DFT results

When a self-supporting film (orientation (0001), thickness 3.02 nm) of MoP (molybdenum phosphide) (space group P-6m2, #187) (19-atomic-layer slab, Mo termination on both surfaces, ordered H overlayer adsorbed on the upper one at a coverage of 5.5 atoms/nm²) is calculated with PBEsol on rescaled r2SCAN geometries (remark: not checked against measurements), the adsorption energy per H atom (against ½ H2, negative if bound, without zero-point energy) is -0.98 eV.